tetragonal (P42/nmc) ZrO2 with Li on 6.25% of the cation sites and compensating vacancies on 4.69% of the O sites, stress-free, one quasi-random Zr30Li2O61 cell by r²SCAN+rVV10 -> mean Born effective charge on Li atoms 1.15 e, mean Born effective charge on Zr atoms 5.35 e, mean Born effective charge on O atoms -2.67 e